First-principles data

The (010) surface of VOF3 (P21/c) (ending in O over F and F) was studied in r2SCAN+rVV10, where its theoretical energy gap at the surface equals 3.79 eV.